HISS run on TaCrAlC, (10-10) slab, ca. 8 Å thick, in the ordered crystal's own setting finished: magnetic moment per atom = 0.60 Bohr magnetons per atom
HSE06 hybrid DFT run on RbTlS (R3m), neutral Tl_Rb, 36-atom supercell, referenced to the pure elements finished: formation energy E_f = 1.10 eV
GGA-PBEsol run on Li2MnF5 (C2/c) finished: maximum local spin moment = 3.144 μ_B
HSE06 hybrid DFT run on ordered YSc1.5Al0.5N3 (Pm), P_N (site 1 of 6), site fraction 1/12 finished: calculated largest energy gap near the Fermi level = 1.112 eV, calculated energy separation between the highest filled and lowest empty states = 1.112 eV
r2SCAN meta-GGA run on Cu3SbS4 (P-43m), Ge_Sb, site fraction 1/4 finished: DOS within ~0.4 eV of E_F = 0.369 states/eV per atom
MVS run on CaAuF4 (I4/mcm) (remark: doubtful: the average over energy may be far from the value at the Fermi level itself, and can even change the other way) finished: DOS within ~0.4 eV of E_F = 0.435 states/eV per atom
optPBE-vdW run on La6Sc3Pd2Ir10Sb9 (C2), intermediate pair finished: DOS within ~0.4 eV of E_F = 0.689 states/eV per atom
r²SCAN+rVV10+SOC run on ordered Ga0.75Al0.25P0.5Sb0.5 (P3m1), neutral V_Sb (next to 3 Al and 1 Ga), simulation box of 32 atoms finished: DOS within ~0.4 eV of E_F = 0.126 states/eV per atom
HSE06 hybrid DFT run on Hf3VN (Cmcm) finished: E_form = -0.64 eV/atom
vdW-DF3-opt1 run on SbTeBr (P3m1) finished: calculated E_g (direct) = 0.770 eV
r²SCAN+rVV10 run on TiMnO4 (P21/c) finished: calculated largest energy gap near the Fermi level = 1.132 eV, calculated energy separation between the highest filled and lowest empty states = 1.132 eV
HSE06 hybrid DFT run on YRh3Cu2 (P6/mmm), Hf substituting for Y, 1 in 6 (remark: doubtful: it relaxed to a cell whose proportions differ from the given one's by over 8%) finished: DOS within ~0.4 eV of E_F = 0.323 states/eV per atom
r2SCAN meta-GGA run on ScCu5Sn2 (P4/mmm), neutral V_Cu (13-fold site), simulation box of 32 atoms finished: DOS within ~0.4 eV of E_F = 0.319 states/eV per atom
HSE06 hybrid DFT run on Ga3Al2N2Sb2P (Cm) (remark: doubtful: it includes the strain energy of another functional's geometry) finished: E_form = -0.24 eV/atom
r²SCAN+SOC run on Pt5B2 (001) surface (C2/c), 11.4 Å thin film (remark: doubtful: it includes the strain energy of another functional's geometry) finished: specific surface energy = 1.69 J/m²
r²SCAN+D3(BJ) run on HfTaSnSe6 (P3m1), vanadium dopant on a Ta site, site fraction 1/4 (remark: doubtful: the cell may not be fully relaxed) finished: energy of substitution = -0.45 eV